Within optB86b-vdW, SrTiIr (P4/nmm) is found to have a density of states within about 0.4 eV of the Fermi level of 0.909 states/eV per atom.
Within DFT-PBEsol, a neutral v$_{La}$ center (next to 2 Bi, 1 Co, 4 La and 3 Sn) in BiSnCoLa$_{4}$ (P2$_{1}$/m, monoclinic) (28 atoms per supercell) (remark: doubtful: it relaxed to a cell whose proportions differ from the given one's by over 8%) is found to have a density of states within about 0.4 eV of the Fermi level of 0.674 states/eV per atom.
A N$_{S}$ center (site 5 of 5) in Zr$_{4}$S$_{5}$SeTe$_{2}$ (Pm, monoclinic) (1 in every 15 substituted) was studied in optB88-vdW, where its density of states within about 0.4 eV of the Fermi level equals 0.151 states/eV per atom.
A neutral Sb$_{i}$ center in CaSb$_{3}$ (C2/m, monoclinic) (32 atoms per supercell) was studied in DFT-r2SCAN, where its density of states within about 0.4 eV of the Fermi level equals 0.263 states/eV per atom.
Within DFT-HSE06, Y$_{6}$SbP$_{2}$Se$_{3}$ (P$\bar{1}$, triclinic) is found to have a density of states within about 0.4 eV of the Fermi level of 0.274 states/eV per atom.
Ni$_{3}$Pt$_{3}$Ti$_{2}$ (Pmmm, orthorhombic) was studied in WC (remark: doubtful: the average over energy may be far from the value at the Fermi level itself, and can even change the other way), where its density of states within about 0.4 eV of the Fermi level equals 0.587 states/eV per atom.
Within OFR2, a neutral B$_{i}$ center in PtLaAs (P6$_{3}$/mmc, hexagonal) (24 atoms per supercell) is found to have a density of states within about 0.4 eV of the Fermi level of 0.338 states/eV per atom.
Within DFT-PBEsol, Al substituting for In in YCo2In (Pmma) (1 in 8) is found to have a density of states within about 0.4 eV of the Fermi level of 1.176 states/eV per atom, a spin polarisation near the Fermi level of -47.64 %, a net spin moment of the cell of 17.02 μB and a largest spin moment on one atom of 1.366 μB.